Simulation summary

When a neutral vacant S site (site 6 of 8) in TaNb2WS8 (space group No. 160) (36-atom cell, from the pure elements) is calculated with r2SCAN+D3(BJ), the defect formation energy is 2.61 eV.
When Nb6ON5 (space group No. 139) is calculated with MACE-MPA-0 (machine-learned potential), the atomic volume is 13.1 Å3/atom.
When a (11-20) slab of KScSe2 (space group No. 166) (3.9 Å film) is calculated with HISS, the VBM depth below vacuum is 6.01 eV.
We ran DFT-r2SCAN on a neutral vacant Ge site in Ba3Ge2Si2 (space group No. 71) (35-atom cell) and found that its average outward relaxation of the first-neighbor shell around the defect is -0.016 Å and its largest host-atom relaxation distance is 0.113 Å.
When SrAg2Zn2 (space group No. 129) is calculated with DFT-r2SCAN, the average DOS within approximately ±0.2 eV of the Fermi level is 0.463 states/eV per atom.
When a (110) slab of Co3PdNi2 (space group No. 123) (3.5 Å film) is calculated with HISS (remark: doubtful: the cells may be in different spin or electronic states, so their differences needn't come from the stated change), the workfunction is 4.32 eV.
We ran DFT (LDA) on a 2D form of SbInSeTe2 (space group No. 160) (2 layers) and found that its cleaving energy is 0.31 J m⁻².
We ran HSE06+D3(BJ) on substitutional Cr on the Ni site in O1-NiO2 (1 in 9) and found that its calculated largest spacing between adjacent energy levels near the Fermi level is 1.819 eV, its calculated energy gap between occupied and unoccupied states is 1.819 eV, its total spin magnetic moment of the cell is 2 Bohr magnetons and its maximum site-projected spin moment is 1.961 Bohr magnetons.
We ran DFT-HSE06 on substitutional N on the O site (3-fold site) in M-GdNbO4 (1 in 16) (remark: doubtful: the run may have ended in a false, metastable or unconverged electronic or spin state) and found that its total spin magnetic moment of the cell is 29 Bohr magnetons.
We ran DFT-r2SCAN on Cs3RbPd2H8 (space group P-4) and found that its polycrystalline shear modulus in the Voigt-Reuss-Hill approximation is 5.23 GPa, its Young's modulus E in the Hill approximation is 13.83 GPa, its mixing enthalpy with respect to P42/mnm Cs2PdH4 and P42/mnm Rb2PdH4 is 2.633 meV per atom, its Poisson's ratio (Voigt–Reuss–Hill average) is 0.323, its polycrystalline P-wave velocity is 2.378 km/s and its shear sound speed (polycrystalline) is 1.216 km/s.
We ran DFT-HSE06 on the (11-20) surface of BeCdHgS3 (space group P3m1) (5.8 Å film) and found that its mean nearest-neighbor separation is 2.263 Å, its distance between the top and bottom atomic planes of the slab is 4.459 Å and its shortest interatomic distance d_min is 2.020 Å.
We ran DFT-r2SCAN on Ti2Pt2InSb (space group No. 122) and found that its formation energy is -0.90 eV atom⁻¹.
We ran DFT-PBEsol on the (110) surface of FeIr2Rh (space group Pmm2) (6.5 Å film) (remark: not the ground state) and found that its workfunction is 5.33 eV.
When a (100) slab of Ga6PAs5 (space group No. 5) (6.0 Å film) is calculated with r2SCAN+SOC, the VBM depth below vacuum is 5.35 eV.
We ran DFT-HSE06 on Cu2BiSbS2F4 (space group No. 38) and found that its density is 5.526 g/cc, its mean nearest-neighbor separation is 2.209 Å, its unit cell dimension a is 7.135 Å, its unit-cell parameter b is 3.856 Å, its c is 13.06 Å and its mean bond length at the Bi site for 8-fold coordination is 2.557 Å.
We ran DFT-r2SCAN on Sc3RhNi2 (space group P4/mmm) and found that its formation energy is -0.68 eV atom⁻¹.